PBEsol ΔSCF on r2SCAN+rVV10 geometries predicts that a Hf atom (in C12H27HfO3; bonded to 3 O, and to 2 O of the surface) of the adsorbed product of the step O-H* + Hf(OtBu)4 → O-Hf(OtBu)3* + tBuOH on hydroxylated monoclinic HfO2(-111), with 2.3 terminal OH and 2.3 bridging OH per nm² (coverage 0.76 per nm²) (remark: its lab check passed, but had no case like this; the product may have lower forms; less sure for a transition metal in a compound) has a binding energy offset of the hafnium 4f7/2 photoemission peak from the substrate's own peak of 0.05 eV.